* RbClF (I4/mmm): LDA effective mass of electrons 1.27 m0
* MgHfAs2 (R-3m): PBEsol compression modulus 85 GPa
* MgTi4Rh5 (P4/mmm): PET-OMat-S (machine-learned potential) lowest zone-centre optic mode frequency (negative when imaginary) 56.91 cm⁻¹
* Zr3HfTi2Ge2P (Amm2): r²SCAN V/N 18.1 A^3/atom
* Ca2PbBr6 (P-31m): SG4 (remark: doubtful: it includes the strain energy of another functional's geometry) formation energy from the elements -1.68 eV/atom
* (11-20)-oriented Sr2CN2F2 surface (P-3m1), 10.0 Å thick layer: LDA (remark: doubtful: it includes the strain energy of another functional's geometry) surface energy 0.65 J/m^2
* Ga2AlN2As (P3m1), Zn dopant on an Al site (3-fold site), site fraction 1/6: r²SCAN ΔE_sub 0.50 eV
* Ti3Co2Al (P4/mmm), (110) surface, 4.0 Å film: PBEsol total magnetic moment per atom 0.00 μB per atom
* In3Ga4Ge2 (P-62m): SG4 (remark: doubtful: it includes the strain energy of another functional's geometry) formation energy from the elements 0.03 eV/atom
* (010)-oriented CoNi3Si4 surface (Pmc21), 11.3 Å thick layer: r²SCAN mean nearest-neighbour distance 2.243 Å, film thickness (nucleus to nucleus) 10.29 Å, separation of the closest pair of atoms 2.161 Å
* (11-20)-oriented Zr4SiC2P surface (P-6m2), 8.4 Å thick layer: r²SCAN mean nearest-neighbour distance 2.289 Å, film thickness (nucleus to nucleus) 7.482 Å, separation of the closest pair of atoms 2.141 Å
* ZrVGe (I4/mmm), Hf dopant on a vanadium site, site fraction 1/10: r²SCAN ΔE_sub 0.11 eV
* MgZnGa (P-6m2), Li dopant on a Zn site, site fraction 1/12: PBEsol (remark: doubtful: the cell's symmetry or starting geometry may have kept it from a lower structure) ΔE_sub -0.27 eV
* NaAgGaAlO4 (I-4): PBEsol elastic stiffness c44 51.26 GPa, highest Γ-point phonon frequency of the simulation cell 751.2 cm⁻¹, Poisson's ratio (Hill) 0.351, polycrystalline longitudinal elastic wave velocity vl 5.544 km s⁻¹, isotropic aggregate VS 2.656 km s⁻¹, Debye temperature from elastic constants 379.9 K
* BaZrAs2O8 (P-3), Bi dopant on an As site, site fraction 1/6: r²SCAN+D3(BJ) ΔE_sub 3.84 eV
* ordered InAs0.25Sb0.75 (I-42m), neutral antisite Sb on the As sublattice, supercell size: 32 atoms, reference: pure elements: HSE06 (remark: doubtful: it includes the strain energy of another functional's geometry) E_f 0.23 eV
* CrPS3Te, Mn substituting for Cr in a sheet, 1 in 6: PBEsol work function Φ 5.09 eV
* La2Rh3Au (R-3m), neutral Rh vacancy, 24-atom cell: HSE06 density of states within about 0.4 eV of the Fermi energy 0.515 states/eV per atom
* (100)-oriented HfCoPt2 surface (I4/mmm), 5.8 Å thick layer: PBEsol density of states within about 0.2 eV of the Fermi energy 1.085 states/eV per atom, spin polarization around the Fermi energy -35.28 %, largest atomic spin magnetic moment 1.742 μ_B
* ordered Ga0.8Al0.2P0.6As0.4 (R3m), Cd dopant on a Ga site (site 1 of 4), site fraction 1/16: SCAN+rVV10 (remark: doubtful: the moment doesn't fit the electron count, so bands are partly filled on this k-mesh) total magnetization of the cell 0.778 μ_B, largest atomic spin magnetic moment 0.132 μ_B
* Zr4O4Te3S (I4mm): MACE-MPA-0+D3(BJ) (machine-learned potential) (remark: doubtful: it relaxed to a cell whose proportions differ from the given one's by over 8%) V/N 17.5 A^3/atom
* MgSnFeF6 (C2): HSE06 V/N 14.4 A^3/atom
* Nb5S2 (P-1), neutral C in an interstitial position, supercell of 28 atoms, under sulfur-rich conditions: HSE06 (remark: doubtful: it includes the strain energy of another functional's geometry) E_f -0.73 eV
* Ca2Ni4InSb3 (P-4m2), neutral Ni vacancy (site 1 of 3), supercell size: 30 atoms, reference: pure elements: LDA (remark: doubtful: it includes the strain energy of another functional's geometry) E_f 0.42 eV